Hf3PtS2Se6 (space group P2/m), +1% uniaxial strain along [010], other dimensions held
functional: r²SCAN+D3(BJ)
energy relative to the unstrained cell: 0.991 meV/atom
uniaxial stress, positive in tension: 1.430 GPa

GaIn2PAs2 (space group Imm2, No. 44)
functional: MACE-MPA-0 (machine-learned potential)
elastic Debye temperature: 256.5 K

Rh3Li2NaTe6 (space group R-3, No. 148)
functional: MACE-MPA-0+D3(BJ) (machine-learned potential)
bulk modulus: 64 GPa

Au2Ca2STeF2 (space group P4mm, No. 99)
functional: LDA
formation energy: -1.96 eV per atom